DFT results

At the DD-PBE0 level, an interstitial O2 molecule in amorphous InGaZnO4 (cooled at 3 K/ps) (at a site beside a void where it rests at charge 0 as a triplet O2 molecule, with O bonded to Zn at 2.25 Å, and O bonded to In at 2.52 Å) (remark: a learned potential made the glass; not checked against measurements, and a related check on crystals missed; one site in one model) shows a transition level below conduction band (0/-2) of 1.12 eV, a transition level below conduction band (0/-1) of 1.39 eV and a transition level below conduction band (-1/-2) of 0.86 eV.